DFT results

* Co3NiF4Br4 (Cm, No. 8): HISS (remark: doubtful: it includes the strain energy of another functional's geometry) formation energy referenced to the P21/m phases of CoFBr and NiFBr -0.047 meV/atom
* CoNiF2Br2 (Pm, No. 6): HISS (remark: doubtful: it includes the strain energy of another functional's geometry) formation energy referenced to the P21/m phases of CoFBr and NiFBr 0.512 meV/atom